Q: What does GW (G0W0@HSE06) give for rhombohedral MgH12TeO9 (R3)?
A: The calculated smallest direct gap is 7.386 eV.

Task: estimate the DFT (r2SCAN) result for hexagonal K2AgAuS2 (P-6m2) (P-6m2 atomic arrangement with 50% mixed pairs).
Answer: energy relative to the P-6m2 order with 0% unlike pairs 3.495 meV/atom

Q: What does DFT (PBEsol) give for NiPdPt6Ge4 (Pm)?
A: The volume is 15.0 Å³ per atom.

Q: What does DFT (PBEsol) give for hexagonal IrNi5 (P-62m) (at p = 4 GPa)?
A: The density of states within about 0.2 eV of the Fermi level is 1.591 states/eV per atom, the spin polarisation near the Fermi level is -51.52 % and the largest spin moment on one atom is 0.710 μB.

Task: estimate the DFT (r2SCAN) result for tetragonal HfZrTi2As2 (I4mm).
Answer: volume 17.5 Å³ per atom

Q: What does vdW-DF2 give for cubic ZrRuCoAl (F-43m) (remark: doubtful: it includes the strain energy of another functional's geometry)?
A: The formation energy is -0.56 eV per atom.

Task: estimate the EV93 result for tetragonal MgCu4P2 (P42/mnm) (remark: doubtful).
Answer: density of states within about 0.4 eV of the Fermi level 0.137 states/eV per atom

Q: What does DFT (PBEsol) give for monoclinic TiSb3P (Pm) (uniaxial strain ∥ [010]: +3%)?
A: The density of states within about 0.2 eV of the Fermi level is 0.733 states/eV per atom, the energy relative to the unstrained cell is 5.337 meV/atom and the uniaxial stress, positive in tension is 1.687 GPa.

Task: estimate the DFT (r2SCAN) result for IrCo2PdGa4 (C2).
Answer: magnetic moment 0.29 μB per atom

Task: estimate the PET-OMat-S+D3(BJ) (machine-learned potential) result for monoclinic Ca4Sn2S3O5 (Pm) ((001) plane strained biaxially by -1%).
Answer: volume 17.1 Å³ per atom

Q: What does hybrid DFT (HSE06) give for ReCo3 (P63/mmc) (on the lattice of ReIr3) (remark: doubtful: the cell isn't fully relaxed)?
A: The magnetic moment is 2.00 μB per atom.

Task: estimate the SevenNet-l3i5 (machine-learned potential) result for orthorhombic Nb5Ru (Cmmm) (+4.5% shear, axes [001] and [100]).
Answer: energy relative to the unstrained cell 2.467 meV/atom and shear stress 1.021 GPa

Task: estimate the MACE-MPA-0 (machine-learned potential) result for monoclinic LaRuGeSi (P21/m).
Answer: shear modulus (Hill average) 55.80 GPa, Young's modulus (Hill average) 143.2 GPa, Poisson's ratio (Hill average) 0.283, longitudinal speed of sound in a polycrystal 5.079 km/s, transverse speed of sound in a polycrystal 2.793 km/s and elastic Debye temperature 342.8 K

Q: What does DFT (r2SCAN) give for monoclinic LiMgSc8Cd2Zn4 (P2/m)?
A: The formation energy is -0.27 eV per atom.

Task: estimate the DFT (LDA) result for tetragonal TaTiNi2 (P4/mmm).
Answer: formation energy -0.23 eV per atom

Task: estimate the DFT (PBEsol) result for hexagonal VNiGe (P-6m2).
Answer: density of states within about 0.2 eV of the Fermi level 1.052 states/eV per atom, mean Fermi velocity 1.848 10⁵ m/s and energy relative to the Pnma structure 73.80 meV/atom